MACE-MPA-0 (machine-learned potential) run on tetragonal HfPd4Pt2Sc (P-4m2, No. 115) finished: energy of mixing from ScHfPt6 and ScHfPd6 in the P4/mmm structure = -7.256 meV/atom